Calculated properties

## Al₃Co₂PdZr₃(10-10) surface (space group P-62m, #189), 6.0 Å slab
hybrid DFT (HSE06) results
remark: doubtful: it includes the strain energy of another functional's geometry
surface energy σ: 2.25 J m-2

## ScZrGe4 (space group Amm2), (010) surface, 7.6 Å film
PET-MAD-S 1.6 (machine-learned potential) results
surface energy σ: 1.61 J m-2

## MoTa(100) surface (space group C2/m, #12), 15.9 Å slab
DFT (PBEsol) results
surface energy σ: 3.20 J m-2

## YNiIn2 (space group Cmcm), (001) surface, 7.3 Å film
DFT (PBEsol) results
surface energy σ: 1.45 J m-2

## BeNaP(100) surface (space group P4/nmm, #129), 5.6 Å slab
PET-OMat-S (machine-learned potential) results
surface energy σ: 0.54 J m-2

## Mo₄Nb(010) surface (space group Fmmm, #69), 6.7 Å slab
PET-MAD-S 1.6 (machine-learned potential) results
surface energy σ: 2.83 J m-2

## As₂IrLa(11-20) surface (space group R-3m, #166), 6.1 Å slab
DFT (PBEsol) results
surface energy σ: 1.28 J m-2

## AlNi₂Tm₂(010) surface (space group Immm, #71), 5.3 Å slab
DFT (PBEsol) results
surface energy σ: 1.56 J m-2

## Ag₂GeMgTe₄(100) surface (space group I-42m, #121), 15.8 Å slab
hybrid DFT (HSE06) results
surface energy σ: 0.42 J m-2

## FNbO₃Rb₂(100) surface (space group I4mm, #107), 8.0 Å slab
hybrid DFT (HSE06) results
surface energy σ: 0.44 J m-2

## AuSnBi2 (space group Pmmn), (100) surface, 3.9 Å film
mBEEF results
remark: doubtful: it includes the strain energy of another functional's geometry
surface energy σ: 0.36 J m-2

## Al₂Ga₃NP₄(010) surface (space group Cm, #8), 5.6 Å slab
HISS results
remark: doubtful: it includes the strain energy of another functional's geometry
surface energy σ: 1.01 J m-2